Formula	Symmetry	System	Theory	Result	experiment
strontium chromate(VI) (SrCrO4)	P2_1/c, #14	geometry: r2SCAN	r2SCAN0	computed min. direct gap 5.30 eV	-
AuHf2	I4/mmm, #139	-	BLYP	lattice constant a 3.295 Å; unit cell dimension c 11.860 Å	a = 3.231, c = 11.606 Å (C11b)